Simulation summary

| Formula | System | Functional | Remark | q_Bader(reacting Si) at the TS [e] | q_Bader(reacting O) at the TS [e] | q_Bader(reacting C) at the TS [e] | q_Bader(reacting F) at the TS [e] |
|---|---|---|---|---|---|---|---|
| amorphous SiO2 with a surface OH concentration of 4.1 × 10¹⁴ cm⁻² | etch step (*O)SiF3 + CH2F2(g) → *OCH2F + SiF4(g) (CH2F2 breaking the last Si-O back bond; once the site has reacted with 2 HF), Si site with initial Si-F bond lengths of 1.56, 1.57 and 1.57 Å and Si-O of 1.60 Å, cleavage of the 1.60 Å bond, 1.45 nm² surface cell | r2SCAN+rVV10 | one patch of a glass that a learned potential made; one site of one small amorphous model; the surface is metastable, as it has a lower form; charges from the smooth valence density | 3.30 | -1.55 | 0.78 | -0.82 |